Calculated properties

## MoPd₆Zn intermetallic [P4/mmm]
DFT (r2SCAN) results
remark: metallic, and in good metals electrons carry most of the heat
bulk-to-shear modulus ratio: 2.34
v_l: 5.17 km s⁻¹
shear sound velocity: 2.70 km s⁻¹
mean acoustic wave velocity: 3.02 km s⁻¹
Debye temperature θ_D: 367 K
minimum lattice thermal conductivity: 0.98 W/(m·K)

## Na2Zn3Cl8 [R-3m]
DFT (r2SCAN) results
effective mass of holes in the a–b plane: 1.7 m₀
c-axis hole mass m_h,c: 14 m₀

## ordered Ba₀.₅Ca₀.₅RuO₄ [R3̄]
DFT (r2SCAN) results
first-order pressure coefficient of the electronic gap: -9.1 meV/GPa
computed slope of E_g versus the natural logarithm of volume: 0.43 eV
computed a_V (lowest direct gap): 0.43 eV
logarithmic derivative of the magnetic moment with respect to volume: 0.06
bulk modulus (K): 46.8 GPa

## Pd3Au2In8 [Cmmm]
DFT (r2SCAN) results
cell volume per atom: 21.3 Å³/atom

## Co₂NiZn intermetallic [P4mm]
DFT (r2SCAN) results
mean Bader effective charge Q_B of Co: 0.03 e
mean Bader effective charge Q_B of Ni: -0.19 e
mean Bader effective charge Q_B of Zn: 0.13 e

## sodium titanium fluoride (NaTi₃F₁₀) [Fdd2]
r2SCAN+U results
total magnetic moment per atom: 0.21 μ_B/atom

## rubidium sodium technetium bromide (RbNaTcBr₆) [P3̄1c]
r2SCAN+rVV10 shifted to the HSE06 gap results
ordinary refractive index at 589 nm: 2.01
n (E ∥ c, λ = 589 nm): 2.00

## RbInBr2 [P4/mmm]
r2SCAN+rVV10 shifted to the HSE06 gap results
computed absorption onset relative to the band gap: 0.04 eV
optical absorption edge at 10 μm⁻¹ (direct transitions only): 3.13 eV
direct contribution to the absorption coefficient at 589 nm: 0.00 per μm
η_max of an ideal 0.5 μm thick solar cell (direct transitions only): 14.9 %

## C4H5N3 [C2/c]
r2SCAN+rVV10 results
C 2p PDOS per atom integrated over occupied states: 2.5
centroid of the occupied C 2p PDOS (E_VBM = 0): -5.67 eV
H 1s PDOS per atom integrated over occupied states: 0.6
centroid of the occupied H 1s PDOS (E_VBM = 0): -6.80 eV
N 2p PDOS per atom integrated over occupied states: 3.7
centroid of the occupied N 2p PDOS (E_VBM = 0): -4.67 eV

## TiTa₂Fe₃ intermetallic [P4/mmm]
DFT (r2SCAN) results
logarithmic derivative of the magnetic moment with respect to volume: 3.36
bulk modulus (K): 178 GPa

## Sn₂As₂Se₅ [P3̄m1]
hybrid DFT (HSE06) results
computed E_g (direct): 0.52 eV
computed SOC-corrected band gap: 0.28 eV
computed smallest same-k valence-to-conduction gap with SOC: 0.48 eV

## Cd2VCl6 [R-3]
r2SCAN+U+rVV10 results
DOS effective mass m_d* of the conduction band: 0.47 m₀
effective density of states at the conduction band edge at room temperature: 8.1e+18 per cm³
energy offset of the next same-spin conduction band: 0.62 eV
m_h: 11 m₀
m*_DOS,h: 9.4 m₀
effective valence band density of states (300 K): 7.2e+20 per cm³

## barium strontium gallium germanide (BaSrGaGe) [Amm2]
DFT (r2SCAN) results
principal component of the electric field gradient at the barium site: 2.04 ×10²¹ V/m²
electric field gradient asymmetry η at the barium nucleus: 0.37
magnitude of e²qQ/h at the Ba site: 11.6 MHz
maximum barium nuclear quadrupole resonance (NQR) frequency: 5.95 MHz
principal component of the electric field gradient at the strontium site: -3.22 ×10²¹ V/m²
electric field gradient asymmetry η at the strontium nucleus: 0.48

## MgNiCo3O8 [R-3m]
r2SCAN+U results
asymptotic Curie temperature: -121 K

## ScPd6As [P4/mmm]
hybrid DFT (HSE06) results
computed energy gap: 0.00 eV

## Y₂NiRhAl₄ intermetallic [Amm2]
DFT (r2SCAN) results
reflectivity at 450 nm: 52 %
reflectivity at 550 nm: 52 %
reflectivity at 633 nm: 53 %
reflectivity at 650 nm: 54 %

## BaTaP [P4/nmm]
r2SCAN+rVV10 results
principal component of the electric field gradient at the barium site: -11.5 ×10²¹ V/m²
electric field gradient asymmetry η at the barium nucleus: 0.00
magnitude of e²qQ/h at the Ba site: 65.8 MHz
maximum barium nuclear quadrupole resonance (NQR) frequency: 32.9 MHz
principal component of the electric field gradient at the tantalum site: 13.0 ×10²¹ V/m²
electric field gradient asymmetry η at the tantalum nucleus: 0.00

## silver cadmium chloride (AgCd₅Cl₁₂) [C2/m]
hybrid DFT (HSE06) results
largest sphere-integrated Ag moment magnitude: 0.43 μ_B
largest sphere-integrated Cl moment magnitude: 0.12 μ_B

## nickel arsenide (Ni₇As) [Fm3̄m]
DFT (r2SCAN) results
unscreened Drude plasma energy: 4.22 eV
lowest volume plasmon energy E_p: 17.12 eV
Q_LSP (−ε′/ε″) at 633 nm: 0.36
fraction of incident sunlight absorbed by an opaque specimen: 33 %
daylight transmittance of a 10 nm film: 19 %
mean imaginary part of the interband dielectric function from 800 to 2500 nm: 53

## Ta₅VFe₄ intermetallic [P4/mmm]
DFT (r2SCAN) results
unscreened plasma frequency: 3.81 eV
square root of the mean-square Fermi velocity: 3.47 ×10⁵ m/s
product of resistivity and mean free path: 13.1 ×10⁻¹⁶ Ω m²
minimum plasma frequency: 2.68 eV
largest principal plasma frequency: 4.26 eV
figure of merit ρλ along the optimal transport axis: 10.6 ×10⁻¹⁶ Ω m²

## half-Heusler lithium zinc phosphide
GW (G0W0 from r2SCAN) results
computed E_g (direct): 2.65 eV
quasi-particle pole strength at the valence band top: 0.77
quasi-particle pole strength at the conduction band bottom: 0.80
computed SOC-corrected band gap: 2.07 eV
computed smallest same-k valence-to-conduction gap with SOC: 2.63 eV
observed: band gap 2.04 eV (direct)

## chromium manganese indium nitride (CrMn₂InN) [P4/mmm]
DFT (r2SCAN) results
ε″ (interband, 0.5 eV): 35
ε″ (interband, 0.75 eV): 30
ε″ (interband, 1 eV): 26
ε″ (interband, 1.25 eV): 22
ε″ (interband, 1.5 eV): 26
ε″ (interband, 2 eV): 17

## rubidium plutonium tin telluride (Rb₃Pu₃SnTe₈) [R3̄m]
r2SCAN+rVV10 results
mean Bader effective charge Q_B of Rb: 0.79 e
mean Bader effective charge Q_B of Pu: 1.62 e
mean Bader effective charge Q_B of Sn: 0.88 e
mean Bader effective charge Q_B of Te: -1.01 e

## yttrium chromium selenide (YCrSe₃) [Pnma]
DFT (r2SCAN) results
electron effective mass along [010]: 0.75 m₀
electron effective mass along the a axis: 0.90 m₀
effective electron mass in the c direction: 3.1 m₀